Calculated properties

* an O vacancy in amorphous InGaZnO4 (cooled at 270 K/ps), 168-atom sample no. 5: HISS (remark: a learned potential made the glass; not checked against measurements; corrected for the glass's own relaxation) E_c − E(+2/0), lowest-energy site for each charge state 0.61 eV
* dissociative electron capture by gaseous As(O)H2 to give AsH2 + O⁻: B2GP-PLYP-D3(BJ)//ωB97X-D3(BJ) (remark: not checked against measurements) minimum energy thermochemically required for the reaction at 0 K 1.79 eV
* the gas-phase reaction Nb((CH3)3CN)(N(CH3)2)3 → Nb((CH3)3CN)(N(CH3)2)2 + N(CH3)2: ωB97M-V//PBE0-D3(BJ) (remark: not checked against measurements) enthalpy change for the reaction at 298 K 342.5 kJ/mol
* the gas-phase dissociation Zr(NH2)2(NMe2)⁺ → Zr(NH2)2⁺ + NMe2: ωB97M-V//ωB97X-D3(BJ) (remark: not checked against measurements) reaction energy for dissociation at 0 K 4.43 eV
* TiCl4 on fluorinated wurtzite ZnO(0001) (5.6 bridging F/nm²), undissociated, 0.92 molecules/nm²: r2SCAN+rVV10 (remark: not checked against measurements; partly dissociated, with a bond stretched by over 18%; the slab has an unscreened polarization field; a bond of the surface opens) adsorption energy, defined as E(adsorbate/surface) − E(surface) − E(free adsorbate) -2.44 eV
* Si–N bond cleavage in Si(NH2)3-NHBH2 (a cluster model of SiBN) by H3PO4 in aqueous solution, associative attack at 1 molar etchant, with 3 more water molecules included explicitly: PBE0-D3(BJ)/SMD//B3LYP-D4 (remark: this method missed its lab check; the change with temperature is unreliable; probably overstates the barrier, as another protonated group would leave first; ωB97M-V's Si-N barriers are far below those from measured etch rates) log₁₀(k_TST/s⁻¹) per bond (80 °C, [etchant] = 1 M) -1.7, log₁₀(k_TST/s⁻¹) per bond (160 °C, [etchant] = 1 M) 1.0
* initially bare Si0.5Ge0.5(100), with buckled dimers (p(2×2)), after adsorbing 3.3 HF per nm², 1.23 nm² supercell: r2SCAN+rVV10 (remark: one random arrangement of the alloy) Q_Bader (mean, before modification) of surface Si that ends up bonded to 1 added F 0.03 e, average Bader charge on surface Si atoms with 1 added F, after surface modification 1.03 e, average bond length d_avg of unbroken back bonds to Ge and Si (pre-modification, surface Si that bonds to 1 added F) 2.382 Å, mean back-bond length after the modification step for surface silicon bearing 1 added F (intact bonds to germanium and silicon only) 2.399 Å
* gaseous Ir(MeCp)(C2H4)2⁺, doublet, cation of: bis(ethylene)(methylcyclopentadienyl)iridium: ωB97X-D3(BJ) minimum Ir–C distance between central atom and ligand 2.168 Å, longest Ir(center)–C(ligand) distance 2.237 Å, C2H4-Ir-C2H4 angle 94 degrees, smallest C2H4-Ir-MeCp angle 130 degrees, largest C2H4-Ir-MeCp angle 132 degrees
* perovskite CaTiO3 with 1 Ti for Ca and 1 Ca vacancy in 8 formula units, lowest arrangement found, stress-free, space group Pmm2, pseudocubic axes a ≤ b ≤ c: DFT (PBEsol) (remark: the same calculation in r2SCAN+rVV10 missed its lab check; the cell is polar, so this may be a frozen ferroelectric's response) ω_soft (E ∥ a) 35 cm-1, wavenumber of the soft transverse optical phonon polarised along b 76 cm-1, c-axis soft-mode frequency 183 cm-1, fraction of the a-axis ionic permittivity due to the soft mode 0.71, relative contribution of the soft mode to the lattice dielectric constant along b 0.35, fractional soft-mode contribution to ε_ion along c 0.13
* 4H-silicon carbide, C-site Ta (Ta_C), 4H polytype, C k site, charge state +1, Ta relaxed off-site, free-carrier scattering neglected, directionally averaged: PBEsol (partly with r2SCAN force constants) + T-matrix and Boltzmann transport (remark: the same calculation in r2SCAN missed its lab check on dopants that give free carriers; the defect's scattering is probably a little low; rough, as it's largely extrapolated to long waves; from a small supercell, whose images affect the defect strongly) κ_ph (T = 300 K, n_def = 1 × 10²¹ cm⁻³) 27.7 W/mK
* Ni(CH2CHCH2) adsorbed on the Al(CH3)-precovered (6.4 nm⁻²), Al/Ni-terminated NiAl(110) surface, supercell area of 0.94 nm²: r2SCAN+rVV10//rev-vdW-DF2 (remark: the same calculation in rev-vdW-DF2 missed its lab check on clean surfaces; the layer rearranges into a higher form than its reference, and a lower one may exist) formation energy relative to Ni(s), CH4(g) and H2(g) 3.53 eV, weakening of adsorption relative to the clean surface (positive if weaker) 0.18 eV
* SiH4 on the 2×1 reconstructed Ge(100) surface terminated by one Cl per dimer atom, undissociated, 0.78 molecules/nm²: HSE06-D3//r2SCAN+rVV10 (remark: not checked against measurements) adsorption energy, defined as E(adsorbate/surface) − E(surface) − E(free adsorbate) -0.18 eV
* hydroxylated monoclinic HfO2(-111), with 2.3 terminal OH and 2.3 bridging OH per nm², reaction O-Hf(C5H5)(NMe2)2* + O3 → O-Hf(C5H5)(NMe2)(NMeCH2-OOOH)* (oxidant's insertion; following O-H* + HfCp(NMe2)3 → O-Hf(C5H5)(NMe2)2* + HNMe2; the grafted Hf is bonded to two O of the surface), 1.31 nm² cell: transition-state theory on rev-vdW-DF2//r2SCAN+rVV10 (remark: not checked against measurements; a barrierless path may exist; a higher saddle may lie on the way; an electron probably moves on adsorption; its electronic state is in doubt; one determinant describes ozone poorly; the surface has already gained unpaired spins) log10 of the rate constant in s⁻¹ from the adsorbed state at 100 °C 1.4, log10 of the rate constant in s⁻¹ from the adsorbed state at 200 °C 3.9, log10 of the rate constant in s⁻¹ from the adsorbed state at 300 °C 5.6, log10 of the rate constant in s⁻¹ from the adsorbed state at 400 °C 6.8
* (Zn, Hf)-codoped w-Al0.67Sc0.33N with Zn on 8.33% and Hf on 8.33% of cation sites, fully relaxed, single Al24Sc16Hf4Zn4N48 SQS, single domain: r2SCAN+rVV10 (remark: not checked against measurements) e31 -0.76 C/m², e15 -0.21 C/m², substrate-clamped piezoelectric coefficient (e31,f) -3.43 C/m²
* cyclo[CCCH2CH2CH(O)CHCH2CH2]* + O* → cyclo[CCCH2CH2CCH(O)CH2CH2]* + OH* on Ir(211): optB88-vdW//rev-vdW-DF2 (remark: not checked against measurements) ΔE_r (each adsorbed species calculated separately) 0.39 eV
* the reactant complex of the gas-phase ligand exchange WCl5 + SiH3N(CH3)2 → W(N(CH3)2)Cl4 + SiH3Cl, doublet: PBE0-D3(BJ)//ωB97X-D3(BJ) (remark: not checked against measurements; strong spin-orbit coupling is left out) ΔH_298 with respect to the isolated reactants -80.7 kJ/mol
* amorphous In-Ga oxide (In:Ga = 1:2), O atom (bonded to 1 In and 2 Ga at 1.81 to 2.12 Å), defect-free, quenched sample 1: LAK on r2SCAN geometries (remark: such values missed their lab check; a learned potential made the glass) ¹⁷O quadrupolar coupling constant C_Q 5.00 MHz
* free pair of neutral potassium and ruthenium atoms, lowest state found, E(AB) − E(A) − E(B): scalar-relativistic LDA (remark: not checked against measurements) interaction potential at an internuclear distance of 1.2 Å 43.46 eV, interaction potential at an internuclear distance of 1.3 Å 27.29 eV, interaction potential at an internuclear distance of 1.4 Å 16.61 eV, interaction potential at an internuclear distance of 1.5 Å 9.425 eV, interaction potential at an internuclear distance of 1.6 Å 4.861 eV, interaction potential at an internuclear distance of 1.8 Å 0.436 eV
* amorphous SiN:H network in which H makes up 20% of the atoms (Si44N62H26 cell), one Kr atom, at the bottleneck of one cell, in a ring of 9 Si and 9 N atoms, centered 1.71 Å from the nearest atom of the unperturbed glass, shortest contact Kr–H 2.30 Å: r2SCAN+rVV10 (remark: the glass is a bond-switching model) hop length 5.2 Å, Δr_max of the glass atoms (initial to final state of the jump) 1.1 Å, migration energy E_m for that individual jump from its shallower side, computed with coarser settings 0.72 eV, E_m of that single hop from its lower-energy site (coarser settings) 2.59 eV
* reaction Ru(EtCp)(dmpd)* → Ru(EtCp)* + dmpd* on Ru(0001), dmpd: 2,4-dimethylpentadienyl: RPBE//rev-vdW-DF2 (remark: an adsorbed state has a lower form, perhaps behind a barrier; only an estimate, as no saddle converged; the reactant is unbound in this method, so this means little) activation barrier relative to the adsorbed reactant 0.89 eV
* diffusion of subsurface O toward the Si-terminated C54-TiSi2(111) surface, axes a < b < c, 1.5 O atoms/nm², from its most stable site 2.15 to 4.3 Å deep to that up to 2.15 Å deep: RPBE on rescaled rev-vdW-DF2 geometries (remark: not checked against measurements; the clean surface is partly reconstructed) overall ΔE‡ (no ZPE correction) 0.46 eV
* Pca21 Y:HfO2 (6.25% Y on the cation sublattice, 1.56% compensating V_O on the O sublattice, dopants filling adjacent (001) cation planes in sequence), stress-free Hf30Y2O63 cell, monodomain, 1 = long axis, 3 = polarization direction with fluorite as the nonpolar reference: r2SCAN+rVV10 (remark: not checked against measurements) elastic modulus C44 91 GPa, elastic modulus C55 89 GPa, elastic modulus C66 128 GPa
* β-molybdenum digermanide, r2SCAN-optimized geometry: DFT (PBEsol) a-axis ρ₀λ figure of merit in the constant-mean-free-path approximation 51.5 ×10⁻¹⁶ Ω m², (ρ₀λ)_c, constant mean free path 25.2 ×10⁻¹⁶ Ω m², constant-mean-free-path ρλ (harmonic mean over the three principal axes) 38.2 ×10⁻¹⁶ Ω m²
* a-SiO2 with a surface OH coverage of 4.1 per nm², bis(cyclopentadienyl)dihydridomolybdenum adsorbed on a full inhibitor layer of (dimethylamino)trimethylsilane (bound by SiMe3(NMe2) + H* → SiC3H9* + C2H7N; 2.8 per nm²), less one molecule per cell,, surface cell area 1.45 nm²: optB88-vdW//r2SCAN+rVV10 (remark: not checked against measurements; one patch of a glass that a learned potential made; the slab has a lower form) adsorption energy for molecular (undissociated) adsorption, negative if favorable -0.93 eV
* CH3N(CH2)CH3 dissociation into N(CH3)2 and CH2 on the Al-terminated (110) surface of γ-TiAl: r2SCAN+rVV10//rev-vdW-DF2 (remark: not checked against measurements; the slab's lower magnetic state isn't used) ΔE_r (each adsorbed species calculated separately) -0.80 eV
* hexacoordinate site on the (01-12) face of GaF3, reaction GaCl2* + F* + HCl(g) → GaCl3* + HF(g) at a top Ga atom (originally bonded to 6 F), 2.01 nm² supercell: HSE06-D3(BJ)//r2SCAN+rVV10 (remark: not checked against measurements; a state may be metastable) reaction energy of ligand uptake 0.45 eV
* bare rutile TiO2(110), ordered monolayer of the phosphonic acid C8H19O3P (R-PO(OH)2 → RPO3H* + H*, R = octyl, H* on a surface anion), 1-molecule cell, 2.61 molecules/nm²: rev-vdW-DF2 (remark: this kind of calculation missed its lab check; sensitive to the slab's thickness; such changes were mostly too negative) work function change upon coating (vacuum level shift, no band bending) -1.19 eV
* monoclinic (P21/c) Hf0.5Zr0.5O2 with La on 6.25% of the cation sites and Ta on 6.25% of the cation sites, stress-free, one quasi-random Hf14Zr14La2Ta2O64 cell: DFT (LDA) (remark: not checked against measurements) tr(ε_∞)/3 5.20
* (10-14) NiCl2, top Ni atom (originally bonded to 5 Cl) carrying 2 OH (the surface has 2 Cl fewer), 1.44 nm² supercell: r2SCAN+rVV10 q_Bader(Ni) 1.20 e, total net charge on the ligands (Bader) -1.21 e, outward displacement of the Ni atom -0.24 Å, d_min(Ni–surface) 2.29 Å, number of surface bonds retained by the Ni atom 3
* the reaction Ru(acac)2* → Ru(acac)* + acac* on Al-terminated RuAl(100), acac: acetylacetonate: harmonic transition-state theory on rev-vdW-DF2 (remark: this method missed its lab check on barriers) log10 of the rate constant of the forward reaction in s⁻¹ at 200 °C 4.1, log10 of the rate constant of the forward reaction in s⁻¹ at 300 °C 5.7, log10 of the rate constant of the forward reaction in s⁻¹ at 400 °C 6.9, log10 of the reverse reaction rate per site in s⁻¹ at unit coverages and 300 °C 9.0
* pristine (100) surface of TiN, reaction W(CO)6 → W(CO)5* + CO* at a full inhibitor layer of butanethiol (bound by BuSH → C4H9S* + ½ H2; 5.6 per nm²), 10 Pa gas pressure, 1.78 nm² cell: transition-state theory on rev-vdW-DF2//r2SCAN+rVV10 (remark: not checked against measurements; from a constrained structure, not a true saddle; its electronic state is in doubt; the final products' energy is unknown; the inhibitors move aside, over an unknown barrier; the reference layer relaxed to a lower form; with estimated vibrations) log10(net TOF / s⁻¹) at 150 °C, without competing reactions -69.0, log10(net TOF / s⁻¹) at 250 °C, without competing reactions -56.2, log10(net TOF / s⁻¹) at 350 °C, without competing reactions -47.5
* aqueous-phase ligand exchange between [BiCl3(H2O)3] and Cl⁻ yielding [BiCl4(H2O)2]⁻ + H2O: ωB97M-V/SMD//B3LYP-D4 with 12 explicit outer waters plus a DLPNO-CCSD(T) correction found without them (remark: the same calculation in ωB97M-V/SMD missed its lab check; the method's mean absolute error on like measurements is 2.3 log units) log K for binding at 25 °C 1.9